bare Mo(110), C atom (in C4H10AlO; bonded to 3 H and Al) of reacted AlMe2(OiPr) (split into C4H10AlO (on Mo) and CH3 (on Mo)), coverage 0.89 per nm² / r²SCAN ΔSCF on r²SCAN+rVV10 geometries (remark: not checked against measurements; other products may be lower) / initial-state part of the C 1s shift (relative to C bonded to 3 H and Al in gaseous AlMe2(OiPr), after adding the adsorbate-free surface's work function) 0.78 eV
reaction Rh(C2H4)2(acac)* → Rh(CH3C(O)CHC(CH2)O)(C2H4)2* + H* on Rh(111) precovered with 23.5 B per nm², 1.57 nm² cell, acac: acetylacetonate / r²SCAN+rVV10//rev-vdW-DF2 (remark: the same calculation in rev-vdW-DF2 missed its lab check on clean surfaces' barriers; the layer has a lower arrangement that the search missed; the search may have missed a lower arrangement of the layer; the slab's lower magnetic state isn't used; it binds differently on the clean surface; the clean surface's cell may differ in width) / transition-state destabilisation relative to the clean surface, both energies referenced to the gas (positive = less stable) 1.90 eV
gaseous Mo(CO)5(thf), thf: tetrahydrofuran / PBE0-D3(BJ) / smallest Mo-C interatomic distance, central atom to ligand 1.953 angstrom / maximum Mo-C distance between the central atom and its ligands 2.040 angstrom / interatomic distance between the central molybdenum atom and the oxygen atom of the ligand 2.285 angstrom / intrinsic atomic orbital partial charge on the central molybdenum 0.27 e / q(Mo) of the central atom from Bader analysis 1.36 e
amorphous-phase Hf2Si2O5N2, reaction Hf-N + H2O → Hf-OH + H-N of one molecule with one Hf-N bond, at one 2.08 Å bond picked for a low transition state and for a low product, with the attacked Hf bonded to 3 N and 2 O, and the leaving N to 1 Si and 2 Hf at angles of 97° and 117° to the bond / rev-vdW-DF2 on r²SCAN+rVV10 geometries (remark: not checked against measurements; a learned potential made the glass; other bonds change too; the search is unsure in glasses with a metal) / pre-reactive complex energy relative to the separated reactants (free molecule and empty glass) -0.68 eV
amorphous HfO2 between TiN(001) electrodes with 5.2 more O per nm², N atom (bonded to 5 Ti at 2.06 to 2.10 Å; 3.0 Å from the defect's centre; 4.3 Å into the electrode from the electrode's outer plane) at an N vacancy (4.3 Å into the electrode from the electrode's outer plane) in a stack / r2SCAN (remark: one small model of the interface; the stack has a lower, rebuilt form; includes a wider rearrangement of the stack) / ground-state atoms-in-molecules (AIM) charge on N -1.72 e
aqueous [Hf(NH2O)(OH)3(H2O)2] complex, distorted pentagonal bipyramidal, singlet, ligand bound by 1 O on N and 1 amine N; ligand, in any protonation state: hydroxylamine / ωB97M-V/SMD//B3LYP-D4 with no outer waters / Wiberg bond order from Hf to the ligand's O on N 0.62 / Wiberg bond order of the Hf–N(amine) bond 0.38 / lowest Hf–OH Wiberg bond index 0.68 / highest Wiberg bond index (WBI) between Hf and a hydroxide ligand 0.75 / lowest Hf–O(H2O) WBI 0.28 / largest Hf–water Wiberg bond order 0.30
vacant O site in amorphous In–Ga–Zn oxide (In:Ga:Zn = 2:1:2), model 4 (161 atoms/cell) / HISS + transition-state theory with r²SCAN prefactors (remark: a learned potential made the glass; not checked against measurements; corrected for the glass's own relaxation) / common logarithm of the defect's effective diffusion coefficient in cm² s⁻¹, 100 °C, E_F = E_C, trapping at charge 0 included -25.6 / common logarithm of the defect's effective diffusion coefficient in cm² s⁻¹, 200 °C, E_F = E_C, trapping at charge 0 included -20.4 / common logarithm of the defect's effective diffusion coefficient in cm² s⁻¹, 300 °C, E_F = E_C, trapping at charge 0 included -17.0 / common logarithm of the defect's effective diffusion coefficient in cm² s⁻¹, 400 °C, E_F = E_C, trapping at charge 0 included -14.6
the gas-phase reaction In(NiPr2)3 → InH(NiPr2)2 + iPrN=CMe2 / transition-state theory on PBE0-D3(BJ) (remark: not checked against measurements) / log10 of the first-order rate coefficient at the high-pressure limit, in s⁻¹, at 200 °C -1.7 / log10 of the first-order rate coefficient at the high-pressure limit, in s⁻¹, at 300 °C 0.9 / log10 of the first-order rate coefficient at the high-pressure limit, in s⁻¹, at 400 °C 2.7
pair of neutral Fe and Zr atoms in vacuum, state: lowest found, energy reference: free atoms / scalar-relativistic ωB97M-V (remark: not checked against measurements) / pair potential V(r) at r = 0.6 Å 945.7 eV / pair potential V(r) at r = 0.7 Å 526.8 eV / pair potential V(r) at r = 0.8 Å 289.6 eV / pair potential V(r) at r = 0.9 Å 163.6 eV / pair potential V(r) at r = 1 Å 94.28 eV / pair potential V(r) at r = 1.1 Å 54.34 eV
gaseous GaF(C2H5)2 / r²SCAN+rVV10 / association energy of two monomers per dimer, negative if bound -1.83 eV
cyclo[CCCH2CHCCCHCH]* + * → cyclo[CCCHCHCCCHCH]* + H* on IrAl(110) (Al/Ir-terminated) / harmonic transition-state theory on optB88-vdW//rev-vdW-DF2 (remark: the same calculation in rev-vdW-DF2 missed its lab check on barriers) / log10 of the forward rate constant in s⁻¹ at 200 °C 1.3 / log10 of the forward rate constant in s⁻¹ at 300 °C 3.4 / log10 of the forward rate constant in s⁻¹ at 400 °C 4.9 / log10 of the reverse rate coefficient in s⁻¹ per surface site at 300 °C, for unit coverages of the reacting species 1.6
amorphous In-Ga oxide (In:Ga = 3:1), O atom (bonded to 1 In and 2 Ga at 1.79 to 2.11 Å), defect-free, quenched sample 3 / r2SCAN (remark: such values missed their lab check; a learned potential made the glass) / oxygen-17 quadrupolar coupling C_Q 5.04 MHz / asymmetry parameter of the nuclear quadrupole interaction 0.14
hydroxylated m-ZrO2(-111), bridging OH coverage 4.5 nm⁻², reaction O-[C4H12NSi]* + MoO2Cl2 → O-MoOCl2(O[C4H12NSi])* at a full inhibitor layer of bis(dimethylamino)dimethylsilane (bound by SiMe2(NMe2)2 + H* → SiC4H12N* + C2H7N; 2.3 per nm²), A = 1.33 nm² per cell / r²SCAN+rVV10 (remark: the reference layer relaxed to a lower form) / Bader charge of the reacting Si atom at the transition state 3.08 e / Bader charge of the reacting Mo atom at the transition state 2.61 e
K2Cu5Te5 [Cmcm], structure optimized with r2SCAN, axes chosen so that c > b > a / r2SCAN (remark: without dispersion, so weakly bound layers or chains may lie too far apart) / mean Fermi velocity v_F 5.33 ×10⁵ m/s
α-quartz SiO2 [P3221], As on Si's site next to interstitial H, net spin 1 μB at charge +1 and 0 μB at charge 0, in a metastable form at charge 0 / HSE06 (remark: one charge is never the lowest (negative U); from an extrapolated curve; such barriers missed their lab check, and real ones can be far lower) / height of the crossing point above the initial-state minimum in the configuration coordinate diagram, electron capture at q = +1 2.37 eV
a-In–Ga–Zn–O with cation ratio In:Ga:Zn = 2:3:1, Ga atom (bonded to 4 O at 1.81 to 1.90 Å) (the higher in coupling of 2 such), undefected host, quenched structure no. 2 / HSE06 on r²SCAN geometries (remark: such values missed their lab check; a learned potential made the glass) / ⁷¹Ga NMR quadrupolar coupling parameter C_Q 19.9 MHz
gas-phase reaction InBr3(NH3) → InBr3 + NH3 / ωB97M(2)//PBE0-D3(BJ) (remark: this method missed its lab check) / enthalpy of bond dissociation at 298 K 114.0 kJ/mol
a 2-atom Mn cluster on monolayer WSe2, lowest heaped or upright form / r²SCAN+rVV10 (remark: the heaped form may be barely stable, or a saddle) / smallest Mn-Mn separation within the cluster 2.61 angstrom / minimum distance to surface Se atoms 2.62 angstrom / total Bader charge of the cluster 0.49 e / net Hirshfeld spin moment of the cluster 9.5 Bohr magnetons / cluster–substrate binding energy excluding the relaxation of the detached cluster (positive = bound) 0.80 eV
InGaZnO4 with an amorphous structure, O atom (bonded to 3 In; 2.62 Å from the defect) at interstitial H (charge +1; as a hydroxyl; nearest metals Ga at 2.5 Å, In at 2.7 Å, In at 2.8 Å, Ga at 3.1 Å and In at 3.1 Å) / HSE06 on r²SCAN geometries (remark: such values missed their lab check; a learned potential made the glass) / oxygen-17 quadrupolar coupling C_Q 5.33 MHz
amorphous In-Ga-Zn oxide (In:Ga:Zn = 1:3:6), Zn atom (bonded to 4 O; 2.40 Å from the defect) at interstitial H (charge +1; as a hydroxyl; nearest metals Zn at 2.4 Å, Zn at 2.5 Å, Zn at 2.6 Å, Zn at 2.8 Å and Zn at 2.9 Å) / LAK on r²SCAN geometries (remark: such values missed their lab check; a learned potential made the glass; includes a lasting rearrangement of the glass) / electric quadrupole interaction constant C_Q(⁶⁷Zn) 13.1 MHz
gas-phase reaction Hf(iBu)(OMe)3 → HfH(OMe)3 + Me2C=CH2 / transition-state theory on ωB97M(2)//PBE0-D3(BJ) (remark: not checked against measurements) / log10 of the first-order rate coefficient at the high-pressure limit, in s⁻¹, at 200 °C -2.0 / log10 of the first-order rate coefficient at the high-pressure limit, in s⁻¹, at 300 °C 0.7 / log10 of the first-order rate coefficient at the high-pressure limit, in s⁻¹, at 400 °C 2.6
amorphous solid W72Si18N10, melt-and-quench method / PBEsol (remark: a learned potential made the glass) / N(E_F) 0.57 states/(eV atom)
NH3 adsorbed on fluorinated monoclinic HfO2(001), with 7.6 bridging F per nm², coverage 0.95 per nm², intact / r²SCAN+rVV10 (remark: one of several forms of this termination; the surface is metastable, as it has a lower form) / surface preparation energy (distortion to the adsorption geometry) 0.26 eV / adsorbate preparation energy 0.01 eV / interaction energy of the strained adsorbate and surface in the distortion/interaction analysis -1.86 eV / nonlocal correlation contribution to the adsorption energy (dispersion) -0.16 eV / change in vibrational zero-point energy (ZPE) due to adsorption 0.13 eV / highest harmonic wavenumber of the adsorbate 3567 cm-1
wurtzite GaN [P6_3mc], Vac_N defect, lowest-energy configuration for each charge state / r2SCAN (remark: not checked against measurements) / trace of the relaxation volume tensor for q = +1, E_F at the VBM -0.8 Å^3 / Ω_rel for q = +1 with E_F at the conduction-band minimum 4.9 Å^3 / strain derivative of the defect formation energy, dE_f/dε, for biaxial tension in the (001) plane, q = +1, E_F at the VBM -9 meV/% / strain coefficient of the formation energy for uniaxial stress along [100], tension positive, charge state q = +1, E_F = VBM -3 meV/%